Simulation summary

Na2BeF4 (Pnma) / r2SCAN, of the electrons alone, at long wavelengths / birefringence magnitude: 0.003 / index of refraction (n): 1.341
spinel Al2MgSe4 / r2SCAN, of the electrons alone, at long wavelengths / birefringence magnitude: 0.000 / index of refraction (n): 2.461
OTl2 (R-3m, no. 166) / r2SCAN, of the electrons alone, at long wavelengths / birefringence magnitude: 0.284 / index of refraction (n): 3.442
Br5NaPb2 (I4/mcm, no. 140) / r2SCAN, of the electrons alone, at long wavelengths / birefringence magnitude: 0.223 / index of refraction (n): 2.191
zinc-blende AgI / r2SCAN, of the electrons alone, at long wavelengths / birefringence magnitude: 0.000 / index of refraction (n): 2.171; vs lab value: refractive index 2.22 (sphalerite, at 589 nm); AgI (iodyrite, P63mc): size of the birefringence 0.01 (single crystal, at 589 nm)
NaBaLaCl6 (P3) / r2SCAN, of the electrons alone, at long wavelengths / birefringence magnitude: 0.037 / index of refraction (n): 1.803
AgS2Y (I4_1md, no. 109) / r2SCAN, of the electrons alone, at long wavelengths / birefringence magnitude: 0.130 / index of refraction (n): 2.634
BeLiSb (F-43m, no. 216) / HSE06, of the electrons alone, at long wavelengths / birefringence magnitude: 0.000 / index of refraction (n): 3.350
Ga2S6SiSn (P1, no. 1) / r2SCAN, of the electrons alone, at long wavelengths / birefringence magnitude: 0.143 / index of refraction (n): 2.415
Hg3O10SeTe2 (P2_1, no. 4) / r2SCAN, of the electrons alone, at long wavelengths / birefringence magnitude: 0.181 / index of refraction (n): 2.154
Hg2O4S (P2/c, no. 13) / r2SCAN, of the electrons alone / birefringence magnitude: 0.384 / index of refraction (n): 1.954; vs lab value: refractive index 1.81 (at 589 nm, middle principal value)
cubic double perovskite Ba2O6WZn / HSE06, of the electrons alone, at long wavelengths / birefringence magnitude: 0.000 / index of refraction (n): 2.080